Calculated properties

| Compound | Symmetry | Case | Functional | Remark | Result | measured |
|---|---|---|---|---|---|---|
| (001)-oriented potassium indium pyrophosphate surface | P21/c, monoclinic | top layer a half layer of O, then O | r2SCAN | - | E − E_VBM of occupied surface states 0.38 eV; onset of empty surface states below the bulk CB edge 0.55 eV; azimuthally averaged tensile surface stress 0.8 N/m | - |
| KF·2H2O | Pmc21 | (110) surface, ending in H over 2 O | r2SCAN+rVV10 | - | shift of the outer H atoms toward the vacuum, relative to the slab midplane 0.12 Å | - |
| MgGa2SnN4 | I-42m, tetragonal | magnesium interstitial migration, ion charge: 2, path: the easiest | HSE06 on a learned potential's paths | - | migration energy ΔEm 2.26 eV | - |
| VAl0.75Pt2.25 | I4/mmm | random alloy | r2SCAN | - | average V–Al bond length 2.82 Å; average V–Pt bond length 2.74 Å; mean nearest-neighbour Al–Al distance 2.86 Å; average Al–Pt bond length 2.66 Å; mean nearest-neighbour Pt–Pt distance 2.81 Å | - |
| Sc2Mo3O12 | Pbcn | N on O's site, site 8d at 0.03 0.32 0.42 | r2SCAN with HSE06 band edges | - | no. of unpaired electrons for defect charge +3 0.00; no. of unpaired electrons for defect charge +2 1; no. of unpaired electrons for defect charge +1 0.00; no. of unpaired electrons for defect charge 0 1; no. of unpaired electrons for defect charge -1 0.00 | - |
| (100)-oriented Ca2TiO4 surface | I4/mmm, tetragonal | top layer Ca2TiO4, then Ca2TiO4 | r2SCAN | - | shift of the outer Ca atoms toward the vacuum, relative to the slab midplane -0.30 Å; shift of the outer Ti atoms toward the vacuum, relative to the slab midplane -0.07 Å | - |
| Li4UO5 | I4/m, tetragonal | chlorine atom occupying an oxygen lattice site (Cl_O), Wyckoff position 8h (0.09, 0.71, 0) | r2SCAN with HSE06 band edges | - | ZPL position for hole capture by a center of charge 0 2.60 eV; reorganization energy for hole capture by the q = 0 defect 0.78 eV; average phonon energy ⟨ħω⟩ for hole trapping at a defect of charge 0 86 meV; lower limit on the Huang–Rhys factor for hole capture by a center of charge 0 9.2; classical barrier for nonradiative hole capture in charge state 0 1.05 eV; emission peak energy for radiative hole capture in charge state 0 1.81 eV | - |
| epsilon-gallium monoselenide | - | bromine atom occupying a selenium lattice site (Br_Se), Wyckoff site 2g, x = 0, y = 0, z = 0.35, growth conditions minimizing the defect's E_form | r2SCAN+rVV10 with HSE06 band edges | - | midgap formation energy 1.08 eV | - |
| LiInSe2 | Pna21 | Se on In's site, in the growth that favours it most | r2SCAN+rVV10 with HSE06 band edges | - | midgap formation energy 1.61 eV | - |
| Bi3GaS6 | Cmc21 | Pm on Bi's site, site 8b at 0.19 0.4 0.07 | r2SCAN+rVV10 with HSE06 band edges | further charges may be stable; Its formation energy is below zero at every Fermi level, so either the crystal takes up this defect in bulk, or a competing phase that would limit it isn't listed | number of unpaired spins in the +3 charge state (4f electrons not counted) 1; number of unpaired spins in the +2 charge state (4f electrons not counted) 0.00; number of unpaired spins in the 0 charge state (4f electrons not counted) 0.00 | - |
| D022 NbPd3 | I4/mmm | (101) surface, ending in half a plane of Pd over Pd and Nb | r2SCAN | - | azimuthally averaged tensile surface stress 2.6 N/m | - |
| (0001)-oriented Sr2RuIrO6 surface | R-3, rhombohedral | top layer Ir, then SrO3 and, on the other side, top layer SrO3, then Ru | r2SCAN | - | average surface energy of the two slab faces 1.35 J/m2; average isotropic surface stress (positive = tensile) -0.9 N/m | - |
| (11-20)-oriented AuGaO2 surface | R-3m, rhombohedral | top layer AuGaO2, then AuGaO2, from the bulk band edges | r2SCAN | - | ionization energy 4.76 eV | - |
| Cu2HgSnTe4 | I-42m | Cu on Sn's site, in the growth that favours it most | r2SCAN+rVV10 with HSE06 band edges | further charges may be stable | defect formation energy ΔHD,q (q = 0, EF = EV) 1.41 eV; defect formation energy ΔHD,q (q = -1, EF = EV) 1.44 eV; defect formation energy ΔHD,q (q = -2, EF = EV) 1.76 eV | - |
| CdZn2Te3 | Cc, monoclinic | vanadium atom occupying a zinc lattice site, position 4a, x/a = 0.0, y/b = 0.25, z/c = 0.5 | r2SCAN+rVV10 with HSE06 band edges | - | no. of unpaired electrons for defect charge +1 2; no. of unpaired electrons for defect charge 0 3 | - |
| BaCuSeF | P4/nmm, tetragonal | bromine atom occupying a selenium lattice site (Br_Se) | r2SCAN with HSE06 band edges | - | (1+/1-) defect level above the top of the valence band 2.01 eV; (1+/1-) defect level below the bottom of the conduction band 0.54 eV | - |
| CdZnTe2 | I-42d, tetragonal | nitrogen atom occupying a tellurium lattice site (N_Te) | HSE06 | - | acceptor ionization energy (0/1-) 0.05 eV; (0/1-) defect level below the bottom of the conduction band 1.83 eV | - |
| (01-1)-oriented Zr2MoO6 surface | P-1, triclinic | top layer O, then O and Zr2MoO2, from the bulk band edges | r2SCAN+U | - | conduction band minimum below the vacuum level 4.78 eV | - |
| PbS | Pnma | (011) surface, ending in Pb over S, from the bulk band edges | HSE06 | - | conduction band minimum below the vacuum level 3.29 eV | PbS (Fm-3m): electron affinity = 4.6 eV (300 K) |
| CaCo2Ge2 | I4/mmm, tetragonal | dilute solid solution of arsenic | r2SCAN | it replaces Ge | ΔH_sol at saturation 0.35 eV; volume change ΔV -0.7 Å³ per solute atom | - |
| (100)-oriented lutetium aluminium garnet surface | Ia-3d, cubic | top layer a half layer of LuAl, then 2 O, from the bulk band edges | r2SCAN | - | conduction band minimum below the vacuum level 1.62 eV | - |
| BiAlCl6 | P21/c, monoclinic | - | r2SCAN+rVV10 | - | formation energy per atom -1.53 eV/atom | - |
| Y4C7 | P21/c, monoclinic | nitrogen atom occupying a carbon lattice site (N_C), Wyckoff position 4e at (0.21, 0.12, 0.95) | DD-RSH-CAM | - | (1+/0) defect level above the top of the valence band 1.11 eV; donor ionization energy (1+/0) 0.01 eV | - |
| (101)-oriented LiIrSn4 surface | I4/mcm, tetragonal | top layer a half layer of Li, then Sn | r2SCAN | - | work function Φ 3.77 eV | - |
| C4H2Cl2N4O2 | C2/c, monoclinic | vacant chlorine site (Va_Cl), at (0.16, 0.24, 0.36), Wyckoff 8f | HSE06 | further charges may be stable | (1+/0) defect level above the top of the valence band 0.57 eV; donor ionization energy (1+/0) 2.93 eV | - |
| (011)-oriented monoclinic ferric niobate surface | P2/c, monoclinic | top layer O, then Fe, from the bulk band edges | r2SCAN+U | - | conduction band minimum below the vacuum level 4.20 eV | - |
| InGa3Sb4 | P-43m, cubic | neutral vacant gallium site (Va_Ga), under gallium-rich conditions | r2SCAN+rVV10 | - | E_form 2.02 eV | - |
| (0001)-oriented rhombohedral diantimony triselenide surface | R-3m, rhombohedral | top layer Se, then Sb | r2SCAN+rVV10 | - | E_surf 0.16 J/m2 | - |
| (110)-oriented CsHg5Cl11 surface | C2/m, monoclinic | top layer Cl, then HgCl, from the bulk band edges | r2SCAN+rVV10 | - | ionization energy 7.55 eV | - |
| YCoAl2 | Cmcm | (001) surface, ending in Al over YCo | r2SCAN | - | azimuthally averaged tensile surface stress 1.3 N/m | - |
| Ge2TeSe | Pm, monoclinic | arsenic atom occupying a germanium lattice site (As_Ge), Wyckoff site 1b, x = 0.46, y = 0.5, z = 0.47 | HSE06 | - | (1+/0) defect level above the top of the valence band 0.20 eV; donor ionization energy (1+/0) 0.00 eV | - |
| La2Zn2O5 | Pnma, orthorhombic | vacant oxygen site (Va_O), Wyckoff position 8d at (0.21, 0.52, 0.29), chemical potential limit that minimizes the defect formation energy | r2SCAN with HSE06 band edges | further charges may be stable | defect formation energy ΔHD,q (q = +2, EF = EV) -2.26 eV; defect formation energy ΔHD,q (q = +1, EF = EV) -0.17 eV; defect formation energy ΔHD,q (q = 0, EF = EV) 1.92 eV | - |